Computed values

crystal, case, functional, remark, "core-level Cu 2p3/2 binding energy (from the Fermi level, calibrated to one measured line) [eV]", core-level Cu 2p3/2 binding-energy shift (relative to the substrate's own line) [eV], initial-state part of the Cu 2p3/2 shift (relative to the substrate's own line) [eV], final-state (screening) part of the Cu 2p3/2 shift (relative to the substrate's own line) [eV]
Cu(110) (clean surface), "surface Cu atom (bonded to 7 Cu, and to Al of the adsorbate; level with the adsorbate-free surface's top heavy atom; one of 2 alike) beside the adsorbed product of the step AlMe3 → AlMe2* + Me*, coverage 0.93 per nm²", r²SCAN ΔSCF on r²SCAN+rVV10 geometries, "its lab check passed, but had no case like this; the product may have lower forms", 932.61, -0.19, -0.44, 0.25